DFT results

r²SCAN run on orthorhombic AgSnGeS₄ [Imma] finished: interband ε2 averaged over 800–2500 nm = 1.4
r²SCAN run on Zr2IrGa3 [Cm] finished: interband ε2 averaged over 800–2500 nm = 39
r²SCAN run on tetragonal Ti₂Fe₂Ir₂InGa [P-4m2] finished: interband ε2 averaged over 800–2500 nm = 34
r²SCAN run on monoclinic Sr₂PtSn [P2₁/m] finished: interband ε2 averaged over 800–2500 nm = 19
r²SCAN run on monoclinic Sr₂Rh₂P [C2/c] finished: interband ε2 averaged over 800–2500 nm = 26
r2SCAN+rVV10 run on monoclinic La₆SnAs₂Se₃ [C2/m] finished: interband ε2 averaged over 800–2500 nm = 4.6
r²SCAN run on hexagonal ordered Hf₀.₅Ti₀.₅As [P6₃mc] finished: interband ε2 averaged over 800–2500 nm = 37
r²SCAN run on tetragonal Rh₂FeSn [I4/mmm] finished: interband ε2 averaged over 800–2500 nm = 17
r²SCAN run on tetragonal CaRu₂Sn₂B [P4/mmm] finished: interband ε2 averaged over 800–2500 nm = 18
r²SCAN run on orthorhombic Zr₂CuGe₄ [Cmcm] finished: interband ε2 averaged over 800–2500 nm = 36
r²SCAN run on SrYNi2As2 [P-3m1] finished: interband ε2 averaged over 800–2500 nm = 20
r²SCAN run on monoclinic Y₂Al₂Ge₃ [C2/m] finished: interband ε2 averaged over 800–2500 nm = 21